Computed values

When missing O atom with Cl added, near the boundary of amorphous SiO$_2$ on amorphous InGaZnO$_4$ (0.8 Å into the a-InGaZnO$_4$ from interface 1) is calculated with HISS (remark: one site in one model; a lower structure may be missing; not checked against measurements), the passivation reaction energy (negative if exothermic) exchanging atoms with Cl2 molecules (Fermi level at mid-gap of amorphous InGaZnO4) is -0.53 eV and the passivation reaction energy (negative if exothermic) from HCl, releasing 1/2 H2 (Fermi level at mid-gap of amorphous InGaZnO4) is 0.49 eV. When a vacant O site with chlorine introduced, located close to where amorphous Al$_2$O$_3$ meets the (001) face of bixbyite In$_2$O$_3$ (in the bixbyite In$_2$O$_3$ region, d = 4.7 Å from interface 1) is calculated with r2SCAN (remark: one site in one model; not checked against measurements), the passivation reaction energy (negative if exothermic) exchanging atoms with Cl2 molecules (Fermi level at mid-gap of bixbyite In2O3) is -0.61 eV and the passivation reaction energy (negative if exothermic) from HCl, releasing 1/2 H2 (Fermi level at mid-gap of bixbyite In2O3) is 0.35 eV.